Simulation summary

1. Si3N4 on the polar planes of Al0.25Ga0.75N, N atom (bonded to 3 Si at 1.70 to 1.86 Å; 1.9 Å from the defect's centre; 3.6 Å into the amorphous Si3N4 from the interface at the N face (000-1) of Al0.25Ga0.75N) at a Si dangling bond (backed by three N) (charge -1; 5.2 Å into the amorphous Si3N4 from the interface at the N face (000-1) of Al0.25Ga0.75N) in a stack: HSE06 (remark: one small model of the interface) q_IAO(N) in the ground state -1.12 e
2. nitrided SiO2/Si(001), added N atom (bonded to 1 H at 1.02 Å and 2 Si at 1.71 to 1.73 Å; 0.8 Å into the Si from the interface) at a regular Si-Si bond with added NH (charge 0; 0.8 Å into the Si from the interface) in a stack: HSE06 (remark: one small model of the interface) q_IAO(N) in the ground state -1.03 e
3. non-crystalline HfO2 layer over a non-crystalline InGa3Zn2O8 underlayer, added N atom (bonded to 2 O at 1.20 to 1.26 Å and 1 Hf at 2.30 Å; 0.3 Å into the amorphous HfO2 from the interface) at an O vacancy with added N (charge +5; 0.3 Å into the amorphous HfO2 from the interface) in a stack: HSE06 (remark: one small model of the interface; includes a wider rearrangement of the stack; atoms move off their sites) q_IAO(N) in the ground state 0.37 e
4. SiO2 on the polar faces of GaN, N atom (bonded to 1 Si at 1.68 Å and 3 Ga at 2.05 to 2.07 Å; bonded to the added Si; 1.4 Å into the GaN from the interface at the Ga face (0001) of GaN) at a Ga dangling bond (backed by three N) with Si in place of the Ga (charge +2; 1.3 Å into the GaN from the interface at the Ga face (0001) of GaN) in a stack: HSE06 (remark: one small model of the interface) q_IAO(N) in the ground state -0.92 e
5. Si3N4 with an overlayer of SiO2, N atom (bonded to 1 H at 1.01 Å and 2 Si at 1.70 to 1.74 Å; 5.1 Å from the defect's centre; 2.9 Å into the amorphous Si3N4 from the other interface) at an N vacancy (charge -3; 5.8 Å into the amorphous Si3N4 from the interface) in a stack: HSE06 (remark: one small model of the interface; atoms move off their sites; a lower structure may be missing) q_IAO(N) in the ground state -1.03 e
6. Si3N4 on the polar faces of GaN, N atom (bonded to 3 Si at 1.69 to 2.08 Å; 2.3 Å from the defect's centre; 3.1 Å into the amorphous Si3N4 from the interface at the N face (000-1) of GaN) at interstitial H (charge -1; 1.0 Å into the amorphous Si3N4 from the interface at the N face (000-1) of GaN) in a stack: HSE06 (remark: one small model of the interface) q_IAO(N) in the ground state -1.12 e
7. nitrided SiO2 on 4H-SiC(11-20), N atom (bonded to 1 H at 1.03 Å and 3 Si at 1.84 to 1.90 Å; bonded to the added H; 0.8 Å into the 4H-SiC from the interface) at interstitial H (charge +1; 0.1 Å into the amorphous SiO2 from the interface) in a stack: HSE06 (remark: one small model of the interface) q_IAO(N) in the ground state -0.89 e